Simulation summary

LiLuTe2 in P3m1 / hybrid DFT (HSE06) / theoretical electronic band gap 2.08 eV